- Bi2NiO6 (P42/mnm): DFT (r2SCAN) cell volume per atom 12.5 Å³/atom
- Sr$_{4}$Pt$_{3}$Ag (Pmm2): DFT (r2SCAN) ΔH$_{f}$ -0.75 eV atom⁻¹
- VCrB$_{4}$ (P6/mmm): DFT (r2SCAN) ΔH$_{f}$ -0.56 eV atom⁻¹
- Hf2CuGe4 (Cmcm), (150) surface: DFT (LDA) surface energy σ 1.81 J/m²
- Zn2Si2AsP3 (C2): AMSET without the carriers' screening of phonons (r2SCAN's bands fitted to HSE06's, with spin-orbit coupling) AMSET hole drift mobility at T = 600 K 104 cm²/(V s), p-type Seebeck coefficient S (10¹⁹ cm⁻³, 600 K, AMSET) 390 μV/K, AMSET-calculated p-type mobility at 600 K along the axis with the second-highest mobility 94 cm²/(V s), inverse hole lifetime due to polar phonons in the impurity-free crystal at 600 K 30.6 per ps, ratio of POP to total scattering rate for holes in the pristine crystal at T = 600 K 90 %, hole conductivity σ$_{p}$ from AMSET (10¹⁹ holes/cm³, 600 K) 91 S/cm
- Er6C3Te2 (C2/m): DFT (r2SCAN) D$_{calc}$ 8.70 g cm⁻³, decomposition energy ΔE$_{d}$ (compound minus competing phases) -5 meV per atom, N(E$_{F}$) 0.29 per eV per atom
- BaCaSn (Pnma): AMSET without the carriers' screening of phonons (r2SCAN's bands fitted to HSE06's, with spin-orbit coupling) AMSET hole drift mobility at T = 600 K 8 cm²/(V s), (S²σ)_max for hole doping (AMSET, T = 600 K) 6.3 μW/(cm K²), p-type Seebeck coefficient S (10¹⁹ cm⁻³, 600 K, AMSET) 423 μV/K, peak p-type ZT at 600 K with an assumed lattice thermal conductivity 0.33, AMSET-calculated p-type mobility at 600 K along the axis with the second-highest mobility 11 cm²/(V s), inverse hole lifetime due to polar phonons in the impurity-free crystal at 600 K 205.5 per ps
- RaHo$_{2}$PdO$_{5}$ (P4/mbm): PBEsol, with the gap widened to HSE06's (remark: 4f levels left out) ion-clamped dielectric constant (E$_{g}$ increased to the HSE06 value) 4.7, static dielectric constant with the band gap corrected to the HSE06 value 33.6
- Ag$_{2}$CdGeS$_{4}$ (Pna2$_{1}$): r2SCAN's bands fitted to HSE06's (with spin-orbit coupling) E$_{g}$ of the adopted band structure in HSE06 with spin-orbit interaction 2.02 eV
- Sb$_{2}$S (P-3m1): rev-vdW-DF2 D$_{calc}$ 5.59 g cm⁻³, decomposition energy ΔE$_{d}$ (compound minus competing phases) 45 meV per atom, N(E$_{F}$) 0.05 per eV per atom
- full-Heusler Fe$_{2}$TiSi: r2SCAN+rVV10 cell volume per atom 11.2 Å³/atom
- CuZnGaSe$_{3}$ (Cm), temperature: 600, bands: hse06, carriers: electrons, doping: 19: derived from AMSET without the carriers' screening of phonons (r2SCAN's bands fitted to HSE06's, with spin-orbit coupling), and from the phonons' Boltzmann equation (r2SCAN+rVV10) ZT_max (n-type, T = 600 K, κ$_{ph}$ scaled from 300 K) 0.092
- Au$_{2}$GeO$_{3}$ (Cmc2$_{1}$): DFT (r2SCAN) total magnetic moment per atom 0.00 μ_B/atom
- Zn$_{3}$MnS$_{4}$ (P3m1): r2SCAN, for one domain at 0 K absolute c-axis piezoelectric strain coefficient d$_{33}$ 2.2 pC/N
- Dy$_{3}$Pd$_{2}$Ge$_{3}$ (Cmcm): DFT (r2SCAN) (remark: 4f moments left out) total magnetic moment per atom 0.00 μ_B/atom
- Sc2InAl (P4/mmm): DFT (r2SCAN) total magnetic moment per atom 0.00 μ_B/atom